formula	symmetry	system	functional	remark	result
rhombohedral Sc4YN5	R-3m	-	optB86b-vdW	doubtful: it includes the strain energy of another functional's geometry	formation energy -2.09 eV per atom
AgAlSeS	I212121	-1% biaxial strain in the (001) plane	DFT (PBE)	-	volume 23.2 Å³ per atom
tetragonal Ti3Ta2Ru4Cu	P4mm	-	DFT (PBEsol)	-	formation energy -0.46 eV per atom
trigonal W2V2Se3Te5	P3m1	without spin polarization	rev-vdW-DF2	-	lattice constant a 3.461 Å; lattice constant c 26.87 Å; density 8.008 g/cm³; mean distance to the nearest neighbour 2.616 Å